Simulation summary

Te on C's site in 4H-SiC (space group P63mc) (4H polytype, quasi-cubic (k) C site, charge +2, no free-carrier scattering, 1e20 defects/cm³) was studied in HSE06 (partly with r2SCAN force constants) + T-matrix and Boltzmann transport (remark: the same calculation in r2SCAN missed its lab check on dopants that give free carriers; the defect's scattering is probably a little low; from a small supercell, whose images affect the defect strongly), where its average phonon-defect scattering rate at 2 THz equals 2.3 ns⁻¹, its average phonon-defect scattering rate at 3 THz equals 50 ns⁻¹, its average phonon-defect scattering rate at 4 THz equals 600 ns⁻¹, its average phonon-defect scattering rate at 6 THz equals 76 ns⁻¹, its average phonon-defect scattering rate at 8 THz equals 100 ns⁻¹ and its average phonon-defect scattering rate at 12 THz equals 140 ns⁻¹.